{"compound": "gas-phase reaction Hf(CH3)2Cp2 + Si(CH3)(OSiH3)3 → Hf(CH3)3Cp + Si(OSiH3)3(cyclo[CHCHCHCHCH])", "system": "second reactant: a molecular model of a methyl; surface modeled: a low-k organosilicate", "method": "PW6B95-D3(BJ)//ωB97X-D3(BJ)", "remark": "not checked against measurements", "ΔHr(T = 298 K) [kJ/mol]": 192.6}
{"compound": "bare GaAs(110)", "system": "reaction AlMe3 → AlMe2* + Me* (dissociative adsorption), 1.35 nm² cell", "method": "RPBE//r2SCAN+rVV10", "remark": "not checked against measurements", "adsorption energy before reaction (negative if bound) [eV]": -0.01, "reaction energy relative to the separated reactants [eV]": 0.00, "E_rxn at the most stable site found (product vs. separated reactants) [eV]": -0.26}
{"compound": "silicon-doped c-BN (F-43m) (Si on 3.12% of B sites, 2.7×10²¹ Si atoms per cm³)", "system": "periodic dopants in charge state q = 0, undoped lattice parameters from r2SCAN, w/o SOC", "method": "LAK on r2SCAN geometries", "remark": "not checked against measurements", "εF − εc for rigid undoped-host bands at matched electron concentration [eV]": 0.721, "rigid-band DOS at EF of the host at the same n-type carrier concentration [per eV per cm³]": 6e+21}
{"compound": "V_N near the interfaces of SiO2 on polar-terminated GaN", "system": "5.9 Å deep in GaN, interface 2, N-face (000-1) GaN/SiO2", "method": "hybrid DFT (HSE06)", "remark": "one site in one model; shallow levels aren't counted", "lowest-energy charge state with the Fermi level at the GaN valence band edge [e]": 3, "lowest-energy charge state with the Fermi level at the GaN CBM [e]": -1}
{"compound": "NiSi", "space_group": "Pnma", "system": "B migration by the interstitial mechanism", "method": "PBEsol on rescaled r2SCAN geometries", "remark": "not checked against measurements; the barrier for three-dimensional diffusion is at rougher settings; one hop wasn't confirmed by a DFT saddle, so a barrier may be higher", "migration energy for three-dimensional diffusion excluding zero-point energy [eV]": 1.20, "migration energy Em for three-dimensional diffusion including r2SCAN ZPE [eV]": 1.19}
{"compound": "amorphous In-Ga oxide (In:Ga = 2:1)", "system": "O atom (neighbours Ga at 1.89 Å (which has 6 O), In at 2.23 Å (6 O), In at 2.26 Å (6 O), In at 2.28 Å (4 O); 3.51 Å from the defect) at an O vacancy (charge 0; the missing O was bonded to 2 In and 2 Ga; nearest metals In at 1.7 Å, Ga at 1.7 Å, In at 2.1 Å, Ga at 2.9 Å and Ga at 3.6 Å), 1 eV broadening, energy scale calibrated to ZnO's measured peak", "method": "LAK with a full core hole on r2SCAN geometries", "remark": "such values missed their lab check; a learned potential made the glass; includes a lasting rearrangement of the glass", "O K-edge absorption threshold (taken at a cross-section of 0.25 Mb) [eV]": 531.74, "normalized first moment of the O K-edge XAS spectrum over 528–548 eV [eV]": 538.41, "oxygen K-edge absorption peak energy (1st of 3 peaks) [eV]": 533.9, "O K-edge photoabsorption peak location (no. 2 of 3) [eV]": 537.8, "O K-edge absorption peak energy (3rd of 3 peaks) [eV]": 539.7}
{"compound": "Pt2Si", "space_group": "I4/mmm", "system": "freestanding 2.96 nm (101) film, 27 atomic layers thick, Pt surface and Si subsurface layers on each side, 0.82 Å apart before relaxation", "method": "PBEsol on rescaled r2SCAN geometries", "density of states at the Fermi level [states/(eV atom)]": 0.267}
{"compound": "Nb2N", "space_group": "P-31m", "system": "interstitial titanium diffusion", "method": "DFT (r2SCAN)", "remark": "not checked against measurements", "barrier to migration parallel to the (001) plane [eV]": 0.72, "migration energy for three-dimensional diffusion [eV]": 0.73, "formation energy of the highest transition state for Ti migration, referenced to bulk Ti [eV]": 6.62}
{"compound": "gas-phase reaction Ti(OMe)3(OEt) → Ti(OMe)3 + OEt", "method": "a collision-limit estimate on ωB97M-V//PBE0-D3(BJ)", "remark": "not checked against measurements; unsure, as CCSD(T) disagrees", "log₁₀ of the upper-bound high-pressure-limit rate coefficient in s⁻¹ at 200 °C": -20.8, "log₁₀ of the upper-bound high-pressure-limit rate coefficient in s⁻¹ at 300 °C": -13.5, "log₁₀ of the upper-bound high-pressure-limit rate coefficient in s⁻¹ at 400 °C": -8.4}
{"compound": "nitrided SiO2/Si(001)", "system": "Si dangling bond (backed by three Si, a centre of the Pb family) near the interface, 1.0 Å into the Si from interface 1, total charge 0, reaction: Si• + H2 → Si-H + H", "method": "r2SCAN+rVV10", "remark": "one path at one site in one model; the same calculation in HSE06 missed its lab check", "ΔE_rxn (separated reactants → separated products) [eV]": 1.41}
{"compound": "Al7BN8", "space_group": "Cm", "system": "Ba_Al center, ordered alloy, Wyckoff 4b, NN: 4 N, d_avg = 1.90 Å, Δμi = 0 vs. pure elements", "method": "r2SCAN with HSE06 band edges", "remark": "a lower state may be missing; not converged with the cell's size; not checked against measurements", "defect formation energy at mid-gap [eV]": 5.72, "stable charge state q at midgap EF [e]": -1}
{"compound": "InGaZnO4", "space_group": "P2/m", "system": "Re on Ga's site, Ga and Zn ordered in rows, charge +2, spin 1, about Cs symmetry, nucleus: In with 6 O at 2.13 to 2.25 Å, 3.69 Å from the atom with the most spin, mean of 2 alike", "method": "r2SCAN on HSE06 geometries", "Voronoi atomic spin population ρ [electrons]": 0.006}
{"compound": "hydroxylated α-Al2O3(0001), with 15.3 bridging OH per nm²", "system": "band of the C-O stretch of CO bonded to Ru (the lower in wavenumber of 2 such; one mode per cell) at the reacting site after the step Ru(dmbd)(CO)3 → Ru(dmbd)(CO)2* + CO (dmbd = 2,3-dimethylbutadiene), 1.4 nm² cell", "method": "DFT-PBEsol", "remark": "the product may have lower forms", "avg. bond length (stretching bonds) [Å]": 1.166}
{"compound": "amorphous HfOF2 (a-HfOF2)", "system": "top Hf atom (originally bonded to 6 F) carrying 3 C2H5 (the surface has 3 F fewer), surface unit cell of 1.39 nm²", "method": "r2SCAN+rVV10", "remark": "one site of one small amorphous model", "Bader charge of the Hf atom [e]": 2.41, "summed ligand Bader charge [e]": -1.46, "Δz of the Hf atom (positive outward) [Å]": 0.10, "minimum Hf-surface bond length [Å]": 2.08, "no. of Hf-surface bonds left": 3}
{"compound": "pristine β-Ga2O3(010)", "system": "surface Ga atom (bonded to 3 O, and to Cl of the adsorbate; 0.1 Å above the adsorbate-free surface's top heavy atom; Ga-O 1.82 to 1.91 Å, Ga-adsorbate Cl 2.22 Å) beside reacted HfCl4 (split into Cl3Hf (on Ga and O) and Cl (on Ga)), adsorbate coverage of 0.73 per nm²", "method": "r2SCAN ΔSCF on r2SCAN+rVV10 geometries", "remark": "its lab check passed, but had no case like this; the surface is metastable, as it has a lower form; other products may be lower", "gallium 2p3/2 core-electron binding energy shift (ΔCEBE) from the same level in the substrate [eV]": 0.70, "Ga 2p3/2 XPS shift due to initial-state effects, measured from the substrate's own peak [eV]": 0.79, "Ga 2p3/2 XPS shift due to final-state effects, measured from the substrate's own peak [eV]": -0.09}
{"compound": "clean silicon (111) surface with its 2×2 adatom–rest-atom reconstruction", "system": "Zr atom (in Cl3Zr; bonded to 3 Cl, and to 2 Si of the surface) of reacted ZrCl4 (split into Cl3Zr (on Si) and Cl (on Si)), adsorbate coverage of 0.65 per nm²", "method": "r2SCAN ΔSCF on r2SCAN+rVV10 geometries", "remark": "its lab check passed, but had no case like this; the real surface's full reconstruction is left out; its calibration, in a metal, may not carry over; other products may be lower; less sure, as electrons probably drifted into a level that the hole pulls down; less sure for a transition metal in a compound", "binding energy Eb of the zirconium 3d5/2 level with respect to the vacuum level of the surface without adsorbates (calibrated to one measured line) [eV]": 185.70}
{"compound": "an extra Ge atom in amorphous sp²-bonded BN", "system": "charge +2, mean over cells' lowest sites", "method": "DFT (r2SCAN)", "remark": "this method missed its lab check; the glass is a bond-switching model", "nearest-neighbor distance of Ge [Å]": 1.89}
{"compound": "non-crystalline In-Ga oxide of metal composition In:Ga = 3:1", "system": "Ga atom (bonded to 4 O; 3.47 Å from the defect) at interstitial H (charge +1; as a hydroxyl; nearest metals In at 2.5 Å, In at 2.7 Å, In at 2.9 Å, In at 3.2 Å and In at 3.3 Å)", "method": "LAK on r2SCAN geometries", "remark": "such values missed their lab check; a learned potential made the glass", "C_Q(⁷¹Ga) [MHz]": -9.8}
{"compound": "Ge DB (Ge_2Si back-bonded) near SiO2/relaxed Si0.25Ge0.75(001)", "system": "0.5 Å into the Si0.25Ge0.75 from interface 2, total charge 0, reaction: Ge-H + HF → Ge-F + H2", "method": "r2SCAN+rVV10 + transition-state theory with a kT/h prefactor", "remark": "one path at one site in one model; the products have a lower arrangement; not checked against measurements", "zero-point-corrected log10 of the reverse reaction rate in s⁻¹ at 125 °C": 0.4, "zero-point-corrected log10 of the reverse reaction rate in s⁻¹ at 400 °C": 5.7}
{"compound": "hydroxylated (-111) surface of monoclinic ZrO2 with 4.5 bridging OH groups per nm²", "system": "surface O atom (bonded to H and Zr, and to Si of the adsorbate; 0.9 Å above the adsorbate-free surface's top heavy atom) beside intact adsorbed SiH3(NiPr2), adsorbate coverage of 0.75 per nm²", "method": "r2SCAN on r2SCAN+rVV10 geometries", "remark": "a bond of the surface opens", "atoms-in-molecules (AIM) charge on O in the ground state [e]": -1.39, "Bader charge of O with the core hole (hole charge included) [e]": -1.03}
{"compound": "Ge(111), with one H on each top Ge atom, after replacing 0.8 H per nm² by Br", "system": "reaction H(surface) + HBr(g) → Br(surface) + H2(g), 1.25 nm² cell", "method": "r2SCAN+rVV10", "remark": "this method missed its lab check on metals", "mean energy of reaction for building up this coverage from zero [eV]": -0.94}
{"compound": "bare GaN(10-10)", "system": "ordered monolayer of the sulfonic acid C18H38O3S (R-SO3H → RSO3* + H*, R = octadecyl, H* on a surface anion), 2.43 molecules per nm², 2 per cell", "method": "BEEF-vdW on rev-vdW-DF2 geometries", "remark": "this kind of calculation missed its lab check; such changes were mostly too negative", "work function change upon coating (vacuum level shift, no band bending) [eV]": -0.35}
{"compound": "amorphous In-Ga oxide (In:Ga = 1:5)", "system": "Ga atom (bonded to 5 O at 1.82 to 2.17 Å), defect-free, quenched sample 7", "method": "LAK on r2SCAN geometries", "remark": "such values missed their lab check; a learned potential made the glass", "C_Q(⁷¹Ga) [MHz]": 12.8}
{"compound": "gaseous Mn(iPr-amd)2", "system": "name: bis(N,N'-diisopropylacetamidinato)manganese", "method": "G0W0@ωB97X-D3(BJ)//ωB97X-D3(BJ)", "remark": "not checked against measurements", "BE of occupied level 13 (levels counted from the highest, degeneracies grouped) [eV]": 10.8, "BE of occupied level 14 (levels counted from the highest, degeneracies grouped) [eV]": 10.9, "BE of occupied level 15 (levels counted from the highest, degeneracies grouped) [eV]": 11.5, "BE of occupied level 16 (levels counted from the highest, degeneracies grouped) [eV]": 11.8, "BE of occupied level 17 (levels counted from the highest, degeneracies grouped) [eV]": 12.0, "BE of occupied level 18 (levels counted from the highest, degeneracies grouped) [eV]": 12.2}
{"compound": "non-crystalline Ga-Zn oxide of metal composition Ga:Zn = 1:1", "system": "H on metal at interstitial H (charge -1)", "method": "LAK on r2SCAN geometries", "remark": "such values missed their lab check, which had only other elements; a learned potential made the glass; some sites aren't minima in HSE06; some sites include a lasting rearrangement of the glass; most sites probably have a lower form", "size of the quadrupole coupling C_Q of ²H, mean over the 19 sites where it's bonded to 2 Zn [MHz]": 0.060}
{"compound": "gaseous SiH2(NMe3)", "system": "name: dihydrido(trimethylamine)silicon", "method": "binary-encounter-Bethe (BEB) theory on G0W0 levels//ωB97X-D3(BJ)", "remark": "not checked against measurements", "50 eV total electron ionisation (EI) cross-section [Å²]": 16.1, "70 eV total electron ionisation (EI) cross-section [Å²]": 16.5, "100 eV total electron ionisation (EI) cross-section [Å²]": 15.6, "200 eV total electron ionisation (EI) cross-section [Å²]": 11.9, "500 eV total electron ionisation (EI) cross-section [Å²]": 6.82, "1000 eV total electron ionisation (EI) cross-section [Å²]": 4.09}
{"compound": "non-crystalline Ga-Zn oxide of metal composition Ga:Zn = 5:1", "system": "Ga atom (bonded to 5 O; 3.54 Å from the defect) at an O vacancy (charge 0; the missing O was bonded to 3 Ga and 1 Zn; nearest metals Ga at 1.4 Å, Ga at 1.8 Å, Zn at 2.6 Å, Ga at 2.8 Å and Ga at 3.5 Å)", "method": "DFT (r2SCAN)", "remark": "such values missed their lab check; a learned potential made the glass; includes a lasting rearrangement of the glass", "C_Q(⁷¹Ga) [MHz]": 20.9, "EFG asymmetry parameter η": 0.88}
{"compound": "a-SiO2 surface at a coverage of 4.1 OH/nm²", "system": "band of the Si-O stretch of O bonded to Hf and Si (mixed with the symmetric Hf-O stretch of O bonded to Hf and Si; motion of the slab's own bonds; the higher in wavenumber of 2 such; one mode per cell) at the reacting site before the step (O)2HfCl2* + H2O → (O)2HfCl(OH)* + HCl (earlier: HfCl4 binds at O-H and loses Cl as HCl, then the grafted group loses Cl as HCl to another O-H), 1.5 nm² supercell", "method": "r2SCAN+rVV10", "remark": "one small patch, and a learned potential made the glass", "avg. bond length (stretching bonds) [Å]": 1.597, "Cartesian force constant of the bonded pair projected onto the bond axis [eV/Å²]": 27.8, "portion of the band attributable to the stated motion [%]": 57}
{"compound": "otherwise clean GaP(001) 2×4 surface with mixed dimers", "system": "reaction AsH3(g) + Cl* → AsH2* + HCl(g) (exchange with a surface group; the molecule's H atom bonds to the surface group's Cl atom, and the rest of the molecule stays on the surface) at a surface Ga atom, H on an adjacent P atom, 2.36 nm² surface cell", "method": "rev-vdW-DF2//r2SCAN+rVV10", "remark": "not checked against measurements", "net energy change from isolated reactants to isolated products [eV]": 0.53, "reaction energy from isolated reactants to adsorbed products (before desorption) [eV]": 0.23, "desorption energy E_des of the gaseous product [eV]": 0.30}
{"compound": "Al transport along the Σ7 symmetric tilt grain boundary of fcc Rh (boundary plane (321), tilt axis [-111])", "method": "RPBE", "remark": "the same calculation in r2SCAN missed its lab check", "Q ∥ [-111] (incl. any defect formation) [eV]": 1.73, "Q ∥ [1-45] (incl. any defect formation) [eV]": 1.73, "activation energy difference relative to bulk diffusion, along the easiest direction [eV]": -1.48, "activation energy in the easiest direction minus the bulk value, plus the segregation energy [eV]": -1.62}
{"compound": "WCl6 adsorbed on bare monoclinic HfO2(-111)", "system": "coverage 0.76 per nm², intact", "method": "RPBE-D3//r2SCAN+rVV10", "remark": "not checked against measurements; at best metastable, as a reacted form is lower in r2SCAN+rVV10; a bond of the surface opens", "binding energy to the surface (negative if bound) [eV]": -0.94}
{"compound": "reaction IrCp(CO)2* → IrCp(CO)* + CO* on Ir(111) precovered with 5.0 O per nm²", "system": "1.61 nm² surface supercell", "method": "RPBE//rev-vdW-DF2", "remark": "an adsorbate's ring lies on the surface, and has nearly left its metal", "Ea from the adsorbed reactant [eV]": 0.53}